First-principles data

Compound	Space group	Method	V/N [A^3/atom]
CoCu	Pm-3m	SevenNet-l3i5 (machine-learned potential)	11.7